Computed values

Task: estimate the DFT-r2SCAN result for strontium zirconium tin oxide (Sr2ZrSnO6) in Fm-3m.
Answer: lattice parameter along the a axis 8.214 Å, ρ 5.766 g/cm^3 and mean nearest-neighbor separation 2.215 Å

Q: What does DFT-PBE give for ordered CdSe0.5Te0.5 in R-3m?
A: The formation energy per atom is -0.4 eV per atom.